When a nitrogen substitutional on oxygen next to a strontium substitutional on hafnium (N_{O}–Sr_{Hf}) in ferroelectric orthorhombic hafnium dioxide (charge 0, at a 3-fold site of O, C1 symmetry) is calculated with PBEsol at r²SCAN's lattice, the length of the defect's N-O bond is 1.391 Å.